Calculated properties

At the HSE06 level, Ba on Zr's site in monoclinic ZrO2 in P21/c (charge -1, spin 1/2, about C1 symmetry, nucleus: Zr with 7 O at 2.05 to 2.23 Å, 2.19 Å from the atom with the most spin) (remark: this charge is never the stable one; the isotropic part lacks core polarization) shows an anisotropic component (A∥ − A_iso)/2 of the ⁹¹Zr hyperfine tensor of 0.31 MHz.
At the DD-PBE0 on HSE06 geometries level, a complex of fluorine incorporated on the oxygen sublattice and fluorine incorporated on the oxygen sublattice in HfZrO4 (hafnium zirconate) in Pc (polar orthorhombic phase, Hf and Zr in alternate (001) planes, charge +1, spin 1/2, on the O site with 1 Hf and 2 Zr at a mean 2.11 Å and the O site with 2 Hf and 1 Zr at a mean 2.11 Å, about C1 symmetry, nucleus: Zr with 7 O at 2.06 to 2.26 Å, 3.42 Å from the atom with the most spin) (remark: hardly checked against measurements for such a metal; this charge is never the stable one; the orbital term is left out, and may be large; the isotropic part lacks core polarization) shows an anisotropic component (A∥ − A_iso)/2 of the ⁹¹Zr hyperfine tensor of 1.19 MHz.